Computed values

Li_B in Al7BN8 (Cm, #8) (alloy with an ordered atomic arrangement) was studied in r2SCAN with HSE06 band edges + a polaron self-interaction correction (remark: the host's gap may be too narrow), where its ε(2−/−) − E_v equals 1.75 eV and its E_c − ε(2−/−) equals 3.33 eV.
Ta_i in gallium arsenide (GaAs) (lowest formation energy configuration for each q) was studied in DD-r2SCAN, where its ε(+/2+) − E_v equals 0.87 eV, its ∂(ε(+2/+1) − E_VBM)/∂P equals -17 meV/GPa and its d[E_C − ε(+2/+1)]/dP equals 131 meV/GPa.